HSE run on tetragonal HfNi5As in P4/mmm finished: theoretical band gap = 0.00 eV
HSE run on trigonal LaAgSeSO8 in P3m1 finished: theoretical band gap = 4.85 eV
HISS run on rutile IrO2, under +6.75% shear between [110] and [001] finished: theoretical band gap = 0.00 eV [experiment: unstrained IrO2 (rutile, P42/mnm): band gap = 0 eV (metallic, no gap)]
r2SCAN50 run on monoclinic TiS3 in P21/m, under +3% shear between [010] and [001] finished: theoretical band gap = 3.51 eV [experiment: unstrained TiS3 (P21/m): band gap = 1.3 eV]
v2-sregTM run on Sn2Cu5S7 in C2, +2.4% biaxial strain in the (100) plane, other dimensions held finished: theoretical band gap = 0.00 eV [experiment: Sn2Cu5S7 (C2): optical gap = 1.45 eV (film, 298 K, slight Cu2-xS impurity, Tauc plot)]
HSE run on cubic BaMgLaTaO6 in F-43m finished: theoretical band gap = 5.13 eV
GW (G0W0@HSE06) run on orthorhombic GeCl2F2 in Fdd2 finished: theoretical band gap = 9.03 eV
HSE run on zeta′-Au5Sn, ε_biax = -3% in the (0001) plane finished: theoretical band gap = 0.00 eV [experiment: unstrained Au5Sn (R32): band gap = 0 eV (a metal, no gap)]
HSE run on Sc3N in R-3c finished: theoretical band gap = 0.00 eV
LDA+SOC run on tetragonal LiLuF4, C2/c starting geometry finished: theoretical band gap = 6.53 eV [experiment: band gap = 11.0 eV (scheelite)]
vdW-DF3-opt2 run on monoclinic Al3Te2Se2 in C2/m finished: theoretical band gap = 0.00 eV
GGA-PBEsol run on TiSi4C5 in R3m finished: theoretical band gap = 1.09 eV